DFT results

1. amorphous In-Zn-O with In:Zn = 1:1, In atom (bonded to 6 O at 2.12 to 2.55 Å), no defects, quench #4: r2SCAN with semicore states (remark: such values missed their lab check, which had only other elements; a learned potential made the glass) quadrupole coupling constant C_Q of ¹¹⁵In -179 MHz
2. amorphous mixed oxide of indium, gallium and zinc in the atomic proportions 3:1:2, In atom (bonded to 5 O; 2.85 Å from the defect) at interstitial H (charge +1; as a hydroxyl; nearest metals Zn at 2.3 Å, Ga at 2.4 Å, Zn at 2.7 Å, In at 2.8 Å and Ga at 2.9 Å): r²SCAN (remark: such values missed their lab check, which had only other elements; a learned potential made the glass) quadrupole coupling constant C_Q of ¹¹⁵In -167 MHz, asymmetry parameter of the nuclear quadrupole interaction 0.76